Computed values

[SnCl4(H2O)2] in water, six-coordinate octahedral, total spin 0 by ωB97M-V/SMD//B3LYP-D4 with 12 explicit outer waters → total IAO charge on the outer water molecules 0.41 e
aqueous [Ga(C2O4)(OH)(H2O)3], octahedral, singlet, ligand bound by 2 carboxyl O; ligand, in any protonation state: oxalate by ωB97M-V/SMD//B3LYP-D4 with 12 explicit outer waters → total IAO charge on the outer water molecules 0.14 e
aqueous [Ga(C2H3N3)(H2O)5]³⁺ ion, octahedral, singlet, ligand bound by 1 ring N, protonated at ring N; ligand, in any protonation state: 1,2,4-triazole by ωB97M-V/SMD//B3LYP-D4 with 12 explicit outer waters → total IAO charge on the outer water molecules 0.95 e
[La(C4H4O6)(H2O)7]⁺ in aqueous solution, capped square antiprismatic, singlet, ligand bound by 2 carboxyl O, protonated at alcohol O ×2; ligand, in any protonation state: L-tartrate by ωB97M-V/SMD//B3LYP-D4 with 12 explicit outer waters → total IAO charge on the outer water molecules 0.33 e